| crystal | theory | distance to the nearest Cu atom (at the easiest hop's saddle) [Å] | height above the clean surface's outermost atom (at the easiest hop's saddle) [Å] | Bader charge (at the easiest hop's saddle) [e] | magnitude of its Hirshfeld spin moment (at the easiest hop's saddle) [μB] |
|---|---|---|---|---|---|
| Sb adatom on Cu(110) | r2SCAN+rVV10 | 2.44 | 1.38 | -0.02 | 0.00 |